Calculated properties

Crystal & Case & Functional & Remark & Oxygen K-edge photoabsorption onset (defined by σ reaching 0.25 Mb) [eV] & Centroid energy of the O K-edge absorption spectrum between 528 and 548 eV [eV] & Photon energy of the 1st of 3 absorption maxima at the oxygen K edge [eV] & hν at the 2nd of 3 O K-edge absorption maxima [eV] & O K-edge absorption peak energy (3rd of 3 peaks) [eV] \\
\hline
InGaZnO4 in the amorphous phase & O atom (neighbours Ga at 1.85 Å (which has 4 O), In at 2.12 Å (5 O), In at 2.15 Å (5 O); 3.6 Å from the defect) at an O vacancy (charge 0; the missing O was bonded to 3 In and 1 Ga; nearest metals Ga at 1.4 Å, In at 1.9 Å, In at 2.2 Å, In at 2.6 Å and Ga at 3.4 Å), 1 eV line broadening, absolute energy scale set by the measured peak of ZnO & r²SCAN with half a core hole & such values missed their lab check; a learned potential made the glass & 531.77 & 538.75 & 534.7 & 539.0 & 547.1 \\